Calculated properties

Crystal & Space group & System & Functional & Remark & Result \\
\hline
TaTi$_2$N$_3$ & I4/mmm, no. 139 & - & r2SCAN & without LO-TO splitting & highest-frequency Γ mode without LO–TO splitting 610 cm-1 \\
2H-molybdenum(IV) telluride & - & -3% (0001) biaxial strain & rev-vdW-DF2 & - & energy difference ΔE with respect to the unstrained lattice 23.30 meV per atom; mean biaxial stress (tension positive) -5.074 GPa \\
Al$_2$CuNi$_2$ & P3m1, no. 156 & - & HSE06 & - & N(E) within ~0.2 eV of E$_F$ 0.413 states/eV per atom \\
Zn$_2$CdS$_3$ & I$\bar{4}$m2, no. 119 & - & DSH & - & computed bandgap 3.23 eV \\